Simulation summary

Crystal	Symmetry	Functional	ρ [g cm⁻³]	avg. NN distance rNN [Å]	a-axis length [Å]	c-axis lattice parameter [Å]	Average nearest-neighbor distance at the 12-coordinate Rh site [Å]
Ru2Rh	R32	r²SCAN	12.46	2.649	4.681	12.85	2.676